Calculated properties

Crystal	Case	Theory	Remark	Result
clean InP(001)-2×4 with heterodimers	reaction NH3(g) → NH2* + H* (dissociative adsorption; NH2 goes to the In atom and H to the P atom) at the two atoms of one dimer (bare In and bare P), simulation box cross-sectional area: 2.77 nm2	HSE06-D3(BJ)//r²SCAN+rVV10	not checked against measurements	adsorption energy before reaction (negative if bound) -0.84 eV; reaction energy (from the separated reactants to the product) -0.08 eV
hydroxyl-terminated β-Ga2O3(010), 5.8 terminal OH and 5.8 bridging OH per nm²	reaction OH* + phenol → OPh* + H2O (surface group's replacement), slab model with a 1.37 nm² lateral cell	ωB97M-V//r²SCAN+rVV10	not checked against measurements	adsorption energy before reaction (negative if bound) -1.13 eV; reaction energy (from the separated reactants to the separated products) -0.25 eV; reaction energy (from the separated reactants to the separated products, at the best site found) -0.46 eV; reaction energy (from the separated reactants to the adsorbed products, before desorption) -0.70 eV; desorption energy of the gaseous product 0.45 eV
low-cristobalite SiO2(101) carrying 4.9 single (Q³) SiOH groups per 100 Å²	reaction Al-O-H* + AlMe3 → Al-O-AlMe2* + CH4 (next cycle's ligand exchange; following O-H* + AlMe3 → O-AlMe2* + CH4 and then O-AlMe2* + H2O → O-AlMe(OH)* + CH4 and then O-AlMe(OH)* + H2O → O-Al(OH)2* + CH4; the grafted Al is bonded to one O and one OH of the surface), simulation box cross-sectional area: 1.63 nm2	HSE06-D3(BJ)//r²SCAN+rVV10	not checked against measurements; the reference surface relaxed to a lower form; the starting fragment isn't quite the equation's	adsorption energy before reaction (negative if bound) -1.57 eV; reaction energy (from the separated reactants to the separated products) -1.46 eV; reaction energy (from the separated reactants to the separated products, at the best site found) -1.84 eV; reaction energy (from the separated reactants to the adsorbed products, before desorption) -1.69 eV; desorption energy of the gaseous product 0.23 eV
clean GaP(001)-2×4 with mixed dimers	reaction Al(CH3)3(g) → Al(CH3)2* + CH3* (dissociative adsorption; Al(CH3)2 goes to the P atom and CH3 to the Ga atom) at the two atoms of one dimer (bare Ga and bare P), 2.36 nm² cell	ωB97M-V//r²SCAN+rVV10	not checked against measurements	adsorption energy before reaction (negative if bound) -1.35 eV; reaction energy (from the separated reactants to the product) -1.37 eV
Si(111), with one H on each top Si atom	etch step (*Si)SiI3 + HI(g) → *SiH + SiI4(g) (HI breaking the last Si-Si back bond), 1.15 nm² cell	HSE06-D3(BJ)//r²SCAN+rVV10	not checked against measurements	adsorption energy before reaction (negative if bound) -0.35 eV; reaction energy (from the separated reactants to the separated products) 0.08 eV
β-Si3N4(0001) (NH2: 6.0/nm², NH: 6.0/nm²)	reaction N-SiH2(SiH3)* + NH3 → N-SiH2(NH2)* + SiH4 (co-reactant's ligand exchange; following N-H* + Si3H8 → N-SiH2(SiH3)* + SiH4; the grafted Si is bonded to one NH of the surface), simulation box cross-sectional area: 1.50 nm2	RPBE//r²SCAN+rVV10	not checked against measurements	adsorption energy before reaction (negative if bound) 0.14 eV; reaction energy (from the separated reactants to the separated products) -0.37 eV; reaction energy (from the separated reactants to the adsorbed products, before desorption) -0.15 eV; desorption energy of the gaseous product -0.21 eV
Si0.5Ge0.5(100)-(2×1), with one Cl on each dimer atom	etch step Cl2(g) → Cl (held as an anion, near the surface but with no covalent bond to it) + Cl (on the site's own Ge and its neighbour Si), with the surface's Ge-Si (the named bond) parted (the first reaction of Cl2 near the Ge-Si dimer bond of (*Si)2(*SiCl)GeCl), near the site: one Si atom starts bonded to Cl at 2.04, Ge at 2.38, Ge at 2.39, Ge at 2.46 Å, 1.22 nm² cell	rev-vdW-DF2//r²SCAN+rVV10	not checked against measurements; one random arrangement of the alloy	adsorption energy before reaction (negative if bound) -0.19 eV; reaction energy (from the separated reactants to the product) -0.25 eV
H-Ge(110) surface with each top Ge atom singly terminated	etch step (*Ge)(*GeH)GeF2 + H2O(g) → (*GeH)GeF2(OH) + *GeH (H2O breaking the Ge-Ge back bond; once the site has reacted with 1 HF), simulation box with 1.36 nm² in-plane area	rev-vdW-DF2//r²SCAN+rVV10	not checked against measurements	adsorption energy before reaction (negative if bound) -0.21 eV; reaction energy (from the separated reactants to the product) -0.20 eV
(10-10) surface of AlN, otherwise clean	reaction B(C2H5)3(g) + NH2* → NH(B(C2H5)2)* + C2H6(g) (exchange with a surface group; the two bonds swap partners) at a surface Al atom, an adjacent nitrogen terminated by hydrogen, lateral cell area 1.23 nm²	r²SCAN+rVV10	not checked against measurements	adsorption energy before reaction (negative if bound) -1.85 eV; reaction energy (from the separated reactants to the separated products) -1.82 eV; reaction energy (from the separated reactants to the adsorbed products, before desorption) -2.33 eV; desorption energy of the gaseous product 0.51 eV
hydroxylated α-Al2O3(0001) with 15.3 bridging OH per nm²	reaction O-H* + SnMe4 → O-SnMe3* + CH4 (first ligand exchange), simulation box cross-sectional area: 1.37 nm2	rev-vdW-DF2//r²SCAN+rVV10	not checked against measurements	adsorption energy before reaction (negative if bound) -0.45 eV; reaction energy (from the separated reactants to the separated products) -0.85 eV; reaction energy (from the separated reactants to the separated products, at the best site found) -0.92 eV; reaction energy (from the separated reactants to the adsorbed products, before desorption) -1.04 eV; desorption energy of the gaseous product 0.19 eV
ZnF2 (110) surface	ligand transfer F* + Zn(CH3)2 → CH3* + ZnF(CH3), which hands CH3 to a top Zn atom (originally bonded to 5 F), periodic surface cell, 1.65 nm² in area	RPBE//r²SCAN+rVV10	not checked against measurements	adsorption energy before reaction (negative if bound) 0.12 eV; reaction energy (from the separated reactants to the separated products) 1.04 eV; reaction energy (from the separated reactants to the adsorbed products, before desorption) 0.31 eV; desorption energy of the gaseous product 0.72 eV; reaction energy (from the separated reactants to the separated products, in the surface's lowest form found) 0.28 eV
bare rutile TiO2(110)	reaction ZnEt2 → ZnEt* + Et* (dissociative adsorption), 1.15 nm² cell	RPBE//r²SCAN+rVV10	not checked against measurements; sensitive to the slab's thickness	adsorption energy before reaction (negative if bound) 0.53 eV; reaction energy (from the separated reactants to the product) 0.35 eV